Calculated properties

formula	case	method	remark	upper bound on log10(k∞/cm³ molecule⁻¹ s⁻¹) at 100 °C	upper bound on log10(k∞/cm³ molecule⁻¹ s⁻¹) at 200 °C	upper bound on log10(k∞/cm³ molecule⁻¹ s⁻¹) at 300 °C	upper bound on log10(k∞/cm³ molecule⁻¹ s⁻¹) at 400 °C
bimolecular gas-phase exchange Zr(CH3)Cl3 + Al(CH3)3 → Zr(CH3)2Cl2 + Al(CH3)2Cl	-	collision-limit rate theory on CCSD(T)//ωB97X-D3(BJ)	not checked against measurements; no saddle was found, and the real rate may be far lower	-12.4	-11.5	-11.0	-10.6
the gas-phase ligand exchange TaH2I3 + BH3 → TaH3I2 + BH2I	-	collision-limit rate theory on PBE0-D3(BJ)//ωB97X-D3(BJ)	not checked against measurements; no saddle was found, and the real rate may be far lower; the pair may be trapped as a complex	-18.9	-16.5	-14.8	-13.6
the gas-phase ligand exchange TiH3Cl + AlH3 → TiH4 + AlH2Cl	-	collision-limit rate theory on CCSD(T)//ωB97X-D3(BJ)	not checked against measurements; no saddle was found, and the real rate may be far lower; the pair may be trapped as a complex	-17.7	-15.9	-14.7	-13.9
bimolecular gas-phase exchange CuCl + Ga(CH3)3 → Cu(CH3) + Ga(CH3)2Cl	-	collision-limit rate theory on CCSD(T)//ωB97X-D3(BJ)	not checked against measurements; no saddle was found, and the real rate may be far lower; the pair may be trapped as a complex	-9.5	-9.5	-9.5	-9.5
gas-phase conversion of In(NH2)Cl2 to In(NH2)2Cl via protonolysis by NH3 with release of HCl	-	collision-limit rate theory on r²SCAN-D4//ωB97X-D3(BJ)	the same calculation in ωB97M-V missed its lab check on rates; no saddle was found, and the real rate may be far lower	-23.5	-20.4	-18.4	-16.9
gas-phase protolysis Ir(acac)(CO)2 + (CH3)3CNH2 → Ir((CH3)3CNH)(CO)2 + Hacac	Hacac: acetylacetone (enol), acac: acetylacetonate	collision-limit rate theory on PBE0-D3(BJ)//ωB97X-D3(BJ)	the same calculation in ωB97M-V missed its lab check on rates; no saddle was found, and the real rate may be far lower	-24.4	-21.1	-18.9	-17.3
gas-phase conversion of Rh(OH)Cl2 to Rh(OH)2Cl via protonolysis by H2O with release of HCl	-	collision-limit rate theory on PW6B95-D3(BJ)//ωB97X-D3(BJ)	the same calculation in ωB97M-V missed its lab check on rates; no saddle was found, and the real rate may be far lower; a ground state's spin is unsure	-16.6	-15.1	-14.1	-13.4
oxidative addition reaction RhH(PF3)3 + HI → RhH2I(PF3)3 in the gas phase	-	collision theory for hard spheres 5 Å across	not checked against measurements; no saddle was found, and the real rate may be far lower; may be far slower at low pressure	-9.6	-9.6	-9.6	-9.5
gas-phase conversion of CoCl2 to Co(OOH)Cl via protonolysis by H2O2 with release of HCl	-	collision-limit rate theory on ωB97M-V//ωB97X-D3(BJ)	this method missed its lab check on rates; no saddle was found, and the real rate may be far lower	-16.0	-14.4	-13.4	-12.7
the gas-phase ligand exchange TiHF3 + AlH3 → TiH2F2 + AlH2F	-	collision-limit rate theory on ωB97M-V//ωB97X-D3(BJ)	not checked against measurements; no saddle was found, and the real rate may be far lower; one step's saddle wasn't found in DFT	-12.0	-11.2	-10.7	-10.3
gas-phase ligand exchange MoO2F2 + Al(N(CH3)2)3 → MoO2(N(CH3)2)F + Al(N(CH3)2)2F	-	collision theory for hard spheres 5 Å across	not checked against measurements; no saddle was found, and the real rate may be far lower; the pair may be trapped as a complex	-9.6	-9.6	-9.5	-9.5